First-principles data

With r²SCAN+rVV10, we obtain for the reaction Y-O + HCl → Y-Cl + H-O of one molecule with one Y-O bond in Y2O3 glass (at one 2.32 Å Y–O bond chosen for a low-energy transition state, attacked Y bonded to 6 O, leaving O bonded to 3 Y at 96° and 131° to that bond, before the molecule arrives) (remark: a learned potential made the glass) a Bader charge on the attacked Y atom of 2.19 e and a net Bader charge on the departing O of -1.45 e.